Simulation summary

Q: What does r²SCAN+rVV10 give for an orthorhombic YF₃ (101)/CaF2-type NiSi₂ (111) junction (remark: an idealized interface; this method failed its lab check)?
A: The inverse interface capacitance with relaxed ions is 3.4 m²/F and the added equivalent oxide thickness with relaxed ions is 1.2 Å.

Task: estimate the r²SCAN+rVV10 result for Pnma YF3(101) on Im-3m Fe(110) (remark: an idealized interface; this method failed its lab check).
Answer: inverse interface capacitance with relaxed ions 0.5 m²/F and added equivalent oxide thickness with relaxed ions 0.2 Å

Task: estimate the r²SCAN+rVV10 result for a tetragonal LaOBr (001)/body-centered cubic Mo (100) junction (remark: an idealized interface; this method failed its lab check).
Answer: inverse interface capacitance with relaxed ions -1.3 m²/F and added equivalent oxide thickness with relaxed ions -0.4 Å

Task: estimate the r²SCAN+rVV10 result for a trigonal Si₃N₄ (101̄0)/hexagonal WC (101̄1) junction (remark: an idealized interface; this method failed its lab check).
Answer: inverse interface capacitance with relaxed ions -2.6 m²/F and added equivalent oxide thickness with relaxed ions -0.9 Å